formula; symmetry; system; theory; remark; density of states within about 0.4 eV of the Fermi level [states/eV per atom]
HfZr₄C₂N₃; Cm, #8; neutral Zr vacancy (V_Zr) (site 2 of 4), 30-atom supercell; AM05; -; 0.212
ordered WGe₀.₇₅Si₁.₂₅; Cm, #8; neutral antisite Si on the Ge sublattice (Si_Ge) (site 1 of 3), 36-atom supercell; DFT-PBEsol; -; 0.175
Ni₄AuCuSn₂ intermetallic; R3̄m, #166; -; DFT-PBEsol; -; 0.543
TaMoS₄ (tantalum molybdenum sulfide); P6̄m2, #187; substitutional Nb impurity at the Ta site (Nb_Ta), substituted fraction x = 1/4; DFT-PBE; doubtful; 0.336
RuNi; R-3m; -; vdW-DF-cx; -; 1.456
TiNbS₄ (titanium niobium sulfide); Cmmm, #65; substitutional Cl impurity at the S site (Cl_S) (next to 2 Nb and 1 Ti), substituted fraction x = 1/16; DFT (LDA); -; 0.421
TiMoSe₄ (titanium molybdenum selenide); P6̄m2, #187; substitutional Al impurity at the Mo site (Al_Mo), substituted fraction x = 1/4; rev-vdW-DF2; -; 0.610
Ti₂CSn MAX phase; -; neutral C self-interstitial (Cᵢ), biaxial ε_∥ = +1.6%, (0001) plane in the ordered lattice's basis, cell size 32 atoms; DFT-r2SCAN; -; 0.475
CaCu5-type SrCu₅; -; substitutional Zr impurity at the Sr site (Zr_Sr), with 25% zirconium; DFT (LDA); -; 0.491
PbGe (lead germanide); F4̄3m, #216; neutral Pb vacancy (V_Pb), 32-atom supercell; DFT-PBE; -; 0.323
PtSTe; P3m1, #156; -; PBE+D3(BJ); -; 0.274
Hf₂Ti₄C₃N₃; P1, #1; -; DFT-r2SCAN; -; 0.289